Relaxed structures from a DFT study of Pt on Si's site at the Frank partial of vacancy type in Si (Fd-3m)

They can include metastable forms and reference structures, such as a clean host or a free molecule. Learned potentials proposed many of the starting structures, and made any amorphous part.

The defect in the dipole's cell (PtSi615), relaxed in r2SCAN:
616
Lattice="21.269 -20.057 -2.2998 19.0102 20.057 1.6686 0 0 15.3992" pbc="T T T"
Si 34.04 -6.049 -0.575
Si 34.052 -3.656 -0.593
Si 29.627 -3.168 -0.556
Si 36.286 -2.789 -0.606
Si 31.858 -7.043 -0.548
Si 22.996 -13.38 -0.359
Si 23.027 -11.028 -0.366
Si 29.713 -10.591 -0.446
Si 25.256 -10.154 -0.394
Si 25.292 -7.794 -0.396
Si 20.738 -7.294 -0.36
Si 27.484 -6.791 -0.428
Si 20.734 -4.987 -0.359
Si 27.524 -4.415 -0.409
Si 16.353 -4.166 -0.354
Si 22.931 -4.207 -0.366
Si 18.633 -1.134 -0.403
Si 18.44 -17.276 -0.325
Si 20.712 -16.521 -0.338
Si 20.739 -14.171 -0.336
Si 16.182 -13.324 -0.296
Si 16.198 -10.961 -0.291
Si 18.48 -10.34 -0.328
Si 18.499 -8.021 -0.339
Si 14.024 -6.88 -0.295
Si 14.046 -4.545 -0.335
Si 22.769 -1.926 -0.318
Si 24.874 -1.102 -0.266
Si 11.761 -9.717 -0.194
Si 11.734 -7.328 -0.164
Si 24.881 1.163 -0.163
Si 7.361 -6.056 -0.084
Si 7.395 -3.637 -0.042
Si 9.666 -2.888 -0.048
Si 2.818 -0.379 0.047
Si 7.317 0.439 0.134
Si 27.158 1.36 0.077
Si 9.555 -0.349 0.243
Si 30.77 0.349 1.138
Si 32.994 -0.435 1.242
Si 32.926 -2.873 1.335
Si 13.198 -1.367 1.264
Si 39.715 -0.378 1.323
Si 37.475 0.396 1.312
Si 30.729 -6.334 1.394
Si 30.756 -3.913 1.363
Si 15.478 -1.138 1.412
Si 30.619 2.897 1.386
Si 32.886 3.651 1.381
Si 32.919 6.071 1.416
Si 26.368 -13.255 1.539
Si 26.396 -10.878 1.526
Si 28.577 -9.881 1.488
Si 28.617 -7.493 1.484
Si 24.123 -7.135 1.535
Si 24.125 -4.808 1.547
Si 26.313 -3.856 1.527
Si 19.612 -1.919 1.546
Si 15.46 1.128 1.502
Si 28.552 7.351 1.489
Si 28.523 9.738 1.52
Si 21.859 -17.286 1.586
Si 24.118 -16.488 1.574
Si 17.316 -14.126 1.622
Si 24.139 -14.124 1.564
Si 19.593 -13.423 1.594
Si 19.621 -11.084 1.592
Si 21.875 -10.314 1.564
Si 15.108 -10.098 1.641
Si 21.897 -7.982 1.56
Si 15.108 -7.753 1.625
Si 17.397 -7.243 1.589
Si 17.421 -4.945 1.575
Si 19.638 -4.225 1.567
Si 12.974 -3.654 1.589
Si 21.751 -1.145 1.598
Si 17.573 1.948 1.56
Si 23.942 4.194 1.642
Si 26.247 4.569 1.618
Si 26.263 6.903 1.601
Si 21.782 8.046 1.641
Si 21.798 10.364 1.644
Si 24.08 10.982 1.606
Si 24.095 13.344 1.622
Si 12.834 -10.65 1.715
Si 26.082 -1.565 1.665
Si 21.714 1.155 1.651
Si 23.854 1.924 1.732
Si 17.356 4.224 1.666
Si 12.776 4.42 1.734
Si 19.55 5.006 1.653
Si 19.546 7.313 1.665
Si 14.991 7.806 1.711
Si 15.022 10.166 1.717
Si 17.25 11.044 1.686
Si 17.28 13.396 1.688
Si 19.535 14.19 1.664
Si 19.565 16.54 1.674
Si 21.838 17.294 1.664
Si 8.418 -6.998 1.825
Si 10.662 -6.37 1.786
Si 10.669 -3.95 1.834
Si 12.801 6.799 1.752
Si 10.563 10.606 1.771
Si 3.978 -3.55 1.914
Si 6.25 -2.803 1.901
Si 3.993 2.802 1.948
Si 10.695 3.145 1.931
Si 6.23 3.662 1.937
Si 6.239 6.057 1.911
Si 8.418 7.059 1.878
Si 6.196 -0.389 2.032
Si 27.695 0.13 2.046
Si 3.956 0.408 1.986
Si 10.583 0.677 2.225
Si 29.72 -0.676 2.989
Si 12.633 -0.116 3.134
Si 36.287 -2.789 3.245
Si 36.325 -0.395 3.221
Si 34.092 0.402 3.188
Si 31.868 -7.061 3.313
Si 34.042 -6.05 3.276
Si 34.056 -3.655 3.261
Si 29.594 -3.144 3.262
Si 34.027 2.817 3.292
Si 36.297 3.567 3.275
Si 29.616 3.97 3.343
Si 29.716 -10.598 3.405
Si 27.479 -6.794 3.416
Si 27.51 -4.416 3.427
Si 16.457 -1.902 3.366
Si 14.259 1.584 3.434
Si 29.62 6.391 3.391
Si 31.864 7.018 3.355
Si 18.429 -17.279 3.529
Si 20.705 -16.525 3.514
Si 20.735 -14.174 3.516
Si 22.993 -13.384 3.492
Si 23.025 -11.032 3.485
Si 18.477 -10.344 3.523
Si 25.254 -10.159 3.456
Si 18.495 -8.025 3.512
Si 25.288 -7.799 3.453
Si 20.734 -7.299 3.489
Si 20.727 -4.993 3.49
Si 14.039 -4.549 3.517
Si 16.344 -4.171 3.499
Si 22.926 -4.215 3.478
Si 22.747 -1.935 3.527
Si 18.597 -1.135 3.462
Si 18.538 1.165 3.507
Si 25.168 7.787 3.521
Si 25.17 10.127 3.522
Si 27.447 10.671 3.461
Si 16.178 -13.327 3.555
Si 16.195 -10.964 3.559
Si 14.02 -6.884 3.556
Si 24.851 -1.109 3.567
Si 20.674 1.942 3.555
Si 27.309 3.684 3.552
Si 13.975 3.865 3.634
Si 20.644 4.247 3.572
Si 16.161 4.815 3.604
Si 22.858 4.973 3.559
Si 16.159 7.144 3.627
Si 22.881 7.27 3.561
Si 18.384 7.995 3.598
Si 18.401 10.329 3.605
Si 13.882 10.885 3.65
Si 20.654 11.103 3.576
Si 13.911 13.262 3.645
Si 20.681 13.442 3.584
Si 16.137 14.136 3.619
Si 22.96 14.143 3.557
Si 16.16 16.5 3.617
Si 18.417 17.301 3.605
Si 11.759 -9.719 3.658
Si 11.731 -7.33 3.687
Si 24.827 1.157 3.686
Si 11.665 7.495 3.691
Si 11.701 9.886 3.69
Si 7.362 -6.056 3.768
Si 7.397 -3.637 3.809
Si 9.667 -2.888 3.803
Si 9.549 3.893 3.85
Si 9.559 6.325 3.8
Si 2.82 -0.38 3.905
Si 0.571 0.394 3.89
Si 27.1 1.396 3.873
Si 7.367 2.876 3.864
Si 7.319 0.439 3.98
Si 9.556 -0.349 4.09
Si 30.725 0.366 4.972
Si 13.194 -1.367 5.121
Si 32.956 -0.428 5.078
Si 30.72 -6.317 5.233
Si 30.734 -3.887 5.193
Si 32.911 -2.866 5.177
Si 39.69 -0.378 5.177
Si 37.434 0.394 5.168
Si 30.607 2.906 5.233
Si 32.877 3.651 5.231
Si 28.578 -9.881 5.334
Si 28.617 -7.493 5.326
Si 15.473 -1.139 5.278
Si 32.914 6.07 5.266
Si 28.548 7.35 5.339
Si 21.859 -17.286 5.434
Si 24.118 -16.488 5.423
Si 24.14 -14.124 5.414
Si 19.585 -13.428 5.446
Si 26.368 -13.255 5.388
Si 19.616 -11.089 5.444
Si 26.396 -10.878 5.375
Si 21.871 -10.318 5.415
Si 21.892 -7.986 5.41
Si 17.394 -7.246 5.44
Si 24.119 -7.14 5.383
Si 17.418 -4.948 5.426
Si 24.117 -4.813 5.393
Si 19.635 -4.228 5.417
Si 26.305 -3.865 5.369
Si 12.972 -3.655 5.441
Si 19.606 -1.921 5.398
Si 21.744 -1.145 5.448
Si 15.454 1.127 5.376
Si 17.565 1.948 5.45
Si 26.227 4.609 5.449
Si 26.252 6.932 5.44
Si 28.521 9.738 5.37
Si 17.304 -14.132 5.475
Si 15.103 -10.102 5.492
Si 15.105 -7.757 5.476
Si 26.043 -1.579 5.495
Si 21.663 1.155 5.492
Si 17.355 4.225 5.519
Si 23.927 4.204 5.482
Si 19.549 5.007 5.502
Si 19.545 7.314 5.518
Si 21.781 8.047 5.491
Si 21.798 10.365 5.494
Si 17.249 11.043 5.537
Si 24.08 10.983 5.46
Si 24.096 13.344 5.474
Si 17.279 13.396 5.541
Si 19.535 14.189 5.517
Si 19.563 16.539 5.528
Si 21.838 17.293 5.517
Si 12.83 -10.655 5.566
Si 10.661 -6.374 5.639
Si 23.789 1.935 5.559
Si 12.775 4.421 5.585
Si 12.8 6.801 5.604
Si 14.991 7.806 5.562
Si 15.021 10.166 5.57
Si 10.568 10.595 5.628
Si 8.417 -7.004 5.677
Si 10.668 -3.953 5.686
Si 8.419 7.055 5.728
Si 3.98 -3.551 5.764
Si 6.252 -2.803 5.751
Si 27.66 0.111 5.805
Si 3.965 0.408 5.836
Si 3.995 2.802 5.798
Si 10.693 3.147 5.782
Si 6.231 3.662 5.787
Si 6.24 6.056 5.761
Si 6.203 -0.388 5.882
Si 10.573 0.679 6.074
Si 29.659 -0.669 6.819
Si 12.617 -0.118 6.987
Si 34.029 -6.042 7.128
Si 34.031 -3.647 7.114
Si 29.581 -3.132 7.104
Si 36.268 -2.788 7.099
Si 36.273 -0.394 7.084
Si 34.013 0.396 7.059
Si 34.004 2.811 7.148
Si 36.281 3.56 7.128
Si 31.845 -7.027 7.172
Si 16.473 -1.9 7.225
Si 29.599 3.968 7.194
Si 29.613 6.387 7.243
Si 31.857 7.013 7.206
Si 22.993 -13.383 7.341
Si 23.025 -11.03 7.335
Si 29.712 -10.589 7.258
Si 25.254 -10.158 7.305
Si 25.289 -7.798 7.3
Si 20.731 -7.302 7.34
Si 27.481 -6.801 7.259
Si 20.725 -4.995 7.34
Si 27.514 -4.426 7.263
Si 22.924 -4.218 7.326
Si 18.618 -1.134 7.326
Si 14.237 1.584 7.292
Si 27.445 10.662 7.315
Si 18.431 -17.279 7.374
Si 20.706 -16.524 7.361
Si 20.736 -14.173 7.364
Si 16.164 -13.336 7.408
Si 16.187 -10.973 7.41
Si 18.471 -10.349 7.374
Si 18.491 -8.03 7.363
Si 14.018 -6.887 7.407
Si 14.041 -4.551 7.369
Si 16.348 -4.17 7.353
Si 22.737 -1.94 7.378
Si 24.839 -1.115 7.408
Si 18.579 1.166 7.384
Si 20.727 1.941 7.448
Si 27.282 3.745 7.372
Si 20.639 4.245 7.422
Si 22.845 4.976 7.404
Si 22.879 7.271 7.412
Si 25.167 7.779 7.381
Si 18.384 7.996 7.45
Si 25.169 10.121 7.378
Si 20.655 11.102 7.427
Si 20.683 13.44 7.435
Si 22.961 14.142 7.409
Si 11.753 -9.729 7.51
Si 11.729 -7.337 7.539
Si 24.737 1.153 7.505
Si 26.991 1.472 7.534
Si 13.976 3.868 7.485
Si 16.163 4.819 7.457
Si 16.158 7.146 7.478
Si 11.665 7.497 7.546
Si 18.402 10.329 7.456
Si 13.88 10.887 7.503
Si 13.906 13.265 7.5
Si 16.133 14.138 7.472
Si 16.153 16.502 7.473
Si 18.411 17.301 7.459
Si 7.361 -6.057 7.617
Si 11.699 9.889 7.551
Si 7.396 -3.638 7.658
Si 9.666 -2.888 7.653
Si 2.822 -0.38 7.748
Si 0.573 0.394 7.73
Si 7.367 2.877 7.715
Si 9.549 3.894 7.702
Si 9.559 6.326 7.654
Si 7.319 0.44 7.833
Si 9.555 -0.349 7.942
Si 30.556 0.364 8.884
Si 32.885 -2.87 9.042
Si 13.189 -1.369 8.969
Si 32.854 -0.442 8.96
Si 39.699 -0.379 9.013
Si 37.448 0.394 8.997
Si 30.697 -6.278 9.102
Si 30.683 -3.826 9.084
Si 15.467 -1.138 9.124
Si 30.564 2.88 9.087
Si 32.848 3.635 9.085
Si 32.895 6.052 9.117
Si 26.368 -13.252 9.238
Si 26.395 -10.874 9.226
Si 28.575 -9.87 9.188
Si 28.607 -7.478 9.185
Si 24.127 -7.132 9.232
Si 24.13 -4.803 9.238
Si 26.326 -3.873 9.206
Si 15.447 1.127 9.222
Si 28.54 7.327 9.198
Si 28.518 9.723 9.224
Si 21.859 -17.286 9.282
Si 24.119 -16.487 9.272
Si 17.31 -14.129 9.321
Si 24.14 -14.124 9.263
Si 19.589 -13.424 9.293
Si 19.621 -11.084 9.292
Si 21.875 -10.312 9.264
Si 15.084 -10.125 9.342
Si 21.9 -7.978 9.259
Si 15.096 -7.772 9.327
Si 17.39 -7.251 9.291
Si 17.423 -4.95 9.278
Si 19.645 -4.224 9.271
Si 12.97 -3.656 9.291
Si 19.637 -1.916 9.262
Si 26.142 -1.577 9.266
Si 21.784 -1.137 9.318
Si 17.557 1.949 9.297
Si 23.922 4.198 9.316
Si 26.221 4.576 9.327
Si 26.249 6.908 9.302
Si 21.782 8.044 9.345
Si 21.798 10.361 9.346
Si 24.08 10.98 9.313
Si 24.096 13.341 9.325
Si 12.803 -10.695 9.416
Si 27.634 0.257 9.41
Si 21.77 1.163 9.385
Si 17.359 4.227 9.371
Si 12.775 4.42 9.436
Si 19.556 5.007 9.358
Si 19.545 7.314 9.369
Si 14.991 7.806 9.412
Si 15.023 10.167 9.419
Si 17.25 11.043 9.387
Si 17.281 13.396 9.389
Si 19.536 14.188 9.366
Si 19.565 16.539 9.376
Si 21.839 17.293 9.365
Si 8.416 -7.004 9.525
Si 10.66 -6.375 9.488
Si 10.666 -3.954 9.535
Si 23.93 1.929 9.497
Si 12.801 6.798 9.455
Si 10.557 10.616 9.482
Si 3.98 -3.551 9.614
Si 6.251 -2.803 9.601
Si 3.995 2.803 9.648
Si 10.694 3.146 9.633
Si 6.231 3.663 9.637
Si 6.24 6.058 9.611
Si 8.418 7.061 9.58
Si 6.199 -0.389 9.731
Si 3.961 0.409 9.684
Si 10.574 0.679 9.924
Si 12.617 -0.118 10.837
Si 36.277 -2.789 10.94
Si 29.515 -0.485 10.926
Si 36.299 -0.396 10.901
Si 34.054 0.401 10.868
Si 31.854 -7.042 11.004
Si 34.035 -6.047 10.972
Si 34.043 -3.653 10.957
Si 29.511 -3.046 11.011
Si 34.013 2.813 10.99
Si 36.287 3.564 10.972
Si 29.713 -10.591 11.105
Si 27.473 -6.78 11.12
Si 27.488 -4.398 11.145
Si 16.465 -1.902 11.068
Si 14.237 1.583 11.141
Si 29.492 3.8 11.07
Si 29.545 6.294 11.103
Si 31.807 6.952 11.059
Si 18.433 -17.278 11.221
Si 20.708 -16.523 11.209
Si 20.738 -14.173 11.213
Si 22.995 -13.381 11.19
Si 23.026 -11.029 11.184
Si 18.485 -10.329 11.221
Si 25.255 -10.153 11.155
Si 18.514 -8.005 11.21
Si 25.287 -7.792 11.155
Si 20.759 -7.264 11.188
Si 20.775 -4.946 11.188
Si 14.04 -4.553 11.216
Si 16.346 -4.171 11.2
Si 22.987 -4.142 11.178
Si 22.919 -1.837 11.211
Si 18.609 -1.136 11.167
Si 18.574 1.164 11.221
Si 27.126 3.487 11.239
Si 25.171 7.769 11.237
Si 25.171 10.114 11.23
Si 27.444 10.663 11.163
Si 16.178 -13.323 11.253
Si 16.201 -10.959 11.258
Si 14.017 -6.888 11.255
Si 25.075 -0.987 11.264
Si 25.248 1.32 11.346
Si 20.721 1.938 11.28
Si 13.976 3.867 11.335
Si 20.656 4.244 11.275
Si 16.163 4.819 11.307
Si 22.871 4.964 11.262
Si 16.159 7.147 11.328
Si 22.882 7.261 11.265
Si 18.384 7.997 11.3
Si 18.402 10.329 11.306
Si 13.88 10.888 11.349
Si 20.655 11.101 11.277
Si 13.906 13.265 11.344
Si 20.683 13.44 11.285
Si 16.134 14.138 11.317
Si 22.961 14.142 11.259
Si 16.154 16.501 11.315
Si 18.412 17.301 11.303
Si 11.753 -9.731 11.356
Si 11.729 -7.339 11.386
Si 11.664 7.496 11.391
Si 11.7 9.888 11.392
Si 7.361 -6.057 11.466
Si 7.396 -3.638 11.508
Si 9.665 -2.889 11.502
Pt 27.637 1.184 11.535
Si 9.559 6.326 11.502
Si 2.82 -0.379 11.597
Si 0.571 0.394 11.576
Si 7.367 2.877 11.565
Si 9.548 3.894 11.551
Si 7.316 0.439 11.681
Si 9.552 -0.349 11.791
Si 13.189 -1.37 12.817
Si 33.035 -0.437 12.813
Si 30.827 0.368 12.78
Si 37.446 0.395 12.841
Si 30.716 -6.302 12.927
Si 30.723 -3.865 12.888
Si 32.919 -2.867 12.883
Si 39.697 -0.377 12.859
Si 32.874 3.644 12.935
Si 28.576 -9.872 13.034
Si 28.613 -7.48 13.03
Si 15.467 -1.14 12.971
Si 30.606 2.872 12.968
Si 32.912 6.06 12.967
Si 28.54 7.329 13.042
Si 21.859 -17.285 13.132
Si 24.119 -16.487 13.122
Si 24.14 -14.123 13.112
Si 19.592 -13.422 13.142
Si 26.369 -13.252 13.087
Si 19.622 -11.082 13.141
Si 26.396 -10.874 13.075
Si 21.875 -10.312 13.113
Si 21.899 -7.979 13.11
Si 17.404 -7.237 13.137
Si 24.122 -7.133 13.087
Si 17.434 -4.938 13.122
Si 24.126 -4.806 13.105
Si 19.656 -4.216 13.113
Si 26.304 -3.858 13.101
Si 12.971 -3.658 13.139
Si 19.663 -1.91 13.08
Si 21.819 -1.139 13.124
Si 15.45 1.126 13.068
Si 17.56 1.948 13.137
Si 26.258 6.877 13.146
Si 28.516 9.723 13.068
Si 17.315 -14.126 13.169
Si 15.109 -10.096 13.19
Si 15.113 -7.751 13.174
Si 21.834 1.16 13.162
Si 24.009 1.924 13.224
Si 17.361 4.226 13.218
Si 23.925 4.198 13.205
Si 26.223 4.534 13.173
Si 19.559 5.007 13.204
Si 19.546 7.314 13.218
Si 21.784 8.042 13.194
Si 21.799 10.36 13.195
Si 17.249 11.044 13.235
Si 24.081 10.979 13.162
Si 24.096 13.341 13.174
Si 17.28 13.397 13.237
Si 19.535 14.189 13.214
Si 19.564 16.54 13.224
Si 21.838 17.294 13.213
Si 12.836 -10.653 13.264
Si 10.66 -6.375 13.335
Si 26.141 -1.565 13.259
Si 12.774 4.421 13.284
Si 12.8 6.8 13.302
Si 14.99 7.808 13.26
Si 15.021 10.168 13.267
Si 10.562 10.607 13.322
Si 8.416 -7.004 13.374
Si 10.666 -3.954 13.384
Si 8.418 7.06 13.428
Si 3.979 -3.55 13.462
Si 6.251 -2.802 13.45
Si 3.961 0.409 13.534
Si 3.995 2.803 13.497
Si 10.693 3.146 13.481
Si 6.23 3.663 13.486
Si 6.24 6.058 13.46
Si 6.2 -0.388 13.581
Si 27.79 0.078 13.671
Si 10.571 0.679 13.772
Si 29.763 -0.73 14.608
Si 12.615 -0.119 14.683
Si 36.348 -0.395 14.778
Si 34.125 0.4 14.753
Si 34.031 2.814 14.841
Si 36.299 3.567 14.824
Si 16.484 -1.897 14.907
Si 29.612 3.967 14.903
Si 29.62 6.385 14.945
Si 31.863 7.014 14.906
Si 18.613 1.167 15.041
Si 14.234 1.583 14.984
Si 27.445 10.663 15.01
Si 20.77 1.937 15.082
Si 27.31 3.649 15.105
Si 20.647 4.24 15.126
Si 22.852 4.967 15.127
Si 22.886 7.263 15.114
Si 25.176 7.761 15.077
Si 18.383 7.998 15.147
Si 25.173 10.109 15.074
Si 20.655 11.103 15.125
Si 20.682 13.441 15.133
Si 22.96 14.144 15.106
Si 13.976 3.868 15.182
Si 16.163 4.82 15.153
Si 16.158 7.147 15.176
Si 11.665 7.496 15.241
Si 11.7 9.887 15.239
Si 18.401 10.33 15.154
Si 13.881 10.887 15.199
Si 13.907 13.264 15.193
Si 16.134 14.138 15.166
Si 16.156 16.502 15.163
Si 18.413 17.302 15.152
Si 0.569 0.394 15.426
Si 7.366 2.876 15.415
Si 9.548 3.893 15.401
Si 9.559 6.325 15.351
